First-principles data

SiH(CH3)3 adsorbed on Ir(111) precovered with 7.8 CH3 per nm², 1.03 nm² cell
functional: rev-vdW-DF2
net Bader charge on the adsorbate: 0.00 e
work function change on adsorption: 0.15 eV
highest harmonic wavenumber of the adsorbate: 3017 cm-1

NH₃ adsorbed on hydroxylated m-HfO₂(001), 7.6 bridging OH nm⁻², undissociated, 0.95 molecules/nm²
functional: r2SCAN+rVV10
net Bader charge on the adsorbate: 0.08 e
vacuum level shift on adsorption: -0.65 eV

AsH2(tBu) adsorbed on hydroxylated α-Al2O3(0001), with 15.3 bridging OH per nm², undissociated, 0.73 molecules/nm²
functional: r2SCAN+rVV10
net Bader charge on the adsorbate: 0.03 e
vacuum level shift on adsorption: -0.10 eV

Mo(CO)₂ on N-precovered Mo(110) (10.7 N/nm²), in-plane cell area 1.12 nm²
functional: rev-vdW-DF2
remark: the surface itself rearranges; the layer has a lower arrangement that the search missed
net Bader charge on the adsorbate: 0.46 e
work function change on adsorption: -0.31 eV
highest harmonic wavenumber of the adsorbate: 2004 cm-1

c-C(CH₂CH₃)(O)CHCCHCHCH/Ru(0001)
functional: rev-vdW-DF2
net Bader charge on the adsorbate: -0.98 e
work function change on adsorption (one adsorbate per 1.02 nm²): -0.71 eV
highest harmonic wavenumber of the adsorbate: 3054 cm-1

cyclo[CH2CH2CH2CH2CH2CH] adsorbed on Si-terminated C54-TiSi2(111)
functional: rev-vdW-DF2
net Bader charge on the adsorbate: -0.63 e
work function change on adsorption (one adsorbate per 1.36 nm²): -0.41 eV
highest harmonic wavenumber of the adsorbate: 2969 cm-1

Ni(CH3NC(CH3)NCH2) adsorbed on Ni-terminated δ-Ni2Si(100) (axes b < a < c)
functional: rev-vdW-DF2
net Bader charge on the adsorbate: -0.33 e
work function change on adsorption (one adsorbate per 1.05 nm²): -1.19 eV
highest harmonic wavenumber of the adsorbate: 3099 cm-1

AlFI adsorbed on Al/Ir-terminated IrAl(110)
functional: rev-vdW-DF2
remark: some starts fell apart, so it may be short-lived
net Bader charge on the adsorbate: 0.71 e
work function change on adsorption (one adsorbate per 1.02 nm²): 0.08 eV
highest harmonic wavenumber of the adsorbate: 826 cm-1